Simulation summary

When the (10$\bar{1}$0) Ti$_5$V$_7$ surface [P$\bar{3}$m1] (4.3 Å thick layer) is calculated with HSE12s, the calculated band gap is 0.00 eV.